We ran DFT (r2SCAN) on P at a substitutional site (PC) in diamond (carbon) (1 in 32) (remark: doubtful) and found that its total spin moment m<sub>s</sub> of the cell is 0.161 μB and its largest atomic spin magnetic moment is 0.014 μB.
We ran DFT (LDA) on a 2D form of 3R-niobium diselenide (1 layer) (remark: doubtful: it includes the strain energy of another functional's geometry) and found that its ΔH<sub>f</sub> is -0.83 eV/atom.
We ran DFT-PBE on YSc2InN4 (I-4m2) and found that its lattice parameter a is 4.679 Å and its c lattice constant is 9.336 Å.
When VTaC2 (I41/amd) is calculated with DFT-PBEsol, the lattice parameter a is 4.315 Å and the c lattice constant is 8.564 Å.
We ran DFT-PBE on a (11-20)-oriented film of gallium antimonide (about 8 Å thick, with As for the outermost Sb) and found that its EA is 3.80 eV.
We ran DFT-PBEsol on an Ag-for-Pt substitution (AgPt) (next to 8 Co and 4 Cu) in Co<sub>3</sub>Pt<sub>2</sub>Cu<sub>3</sub> (#115) (12.5% Ag) and found that its lattice parameter a is 3.647 Å, its c lattice constant is 7.271 Å, its average bond length at the dopant site (12 nearest neighbors) is 2.582 Å and its change in average atomic volume is 0.230 %.
When a Sb-for-Ge substitution (SbGe) (next to 6 Pd and 3 Ti) in TiPdGe (#189) (1 in 9) is calculated with DFT-PBEsol, the DOS near E<sub>F</sub> (about ±0.4 eV) is 0.607 states/eV per atom.
When the CaMg<sub>2</sub>Bi<sub>2</sub> (0001) surface (#164) (22.8 Å film) is calculated with DFT (r2SCAN), the EA is 2.64 eV.